DFT results

With r2SCAN+rVV10, we obtain for the band of the bend of SiH bonded to two Si (the higher in wavenumber of 2 such; one mode per cell) at the reacting site after the step H* + H* → H2(g) (with both atoms from the first of two neighbouring top atoms that aren't dimerised (SiH-H and SiH-H); each site atom also has an outer H) on H-terminated Si(001)-(2×1) (2.4 nm² cell) (remark: the product may have lower forms) a harmonic wavenumber of 655 cm^-1 and a harmonic frequency with H replaced by D of 495 cm^-1.